1. rock-salt yttrium antimonide (No. 225), same cell size and shape as YBi: GGA-PBE bulk modulus 48 GPa; vs measured: unstrained YSb (Fm-3m): bulk modulus = 58 GPa
2. LaCu2InO4 (C2/m): SevenNet-0 (machine-learned potential) (remark: without LO-TO splitting) highest zone-center phonon frequency 648 cm-1
3. Au-Cu-Sn compound Au<sub>3</sub>Cu<sub>3</sub>Sn<sub>2</sub> (No. 38): PET-OMat-S (machine-learned potential) lowest optical phonon at the zone centre (negative if imaginary) 21.43 cm⁻¹
4. Rb3K3Ag2O2 (P-4m2): r²SCAN (remark: doubtful) hole mass (harmonic mean over directions) 1.336 m_e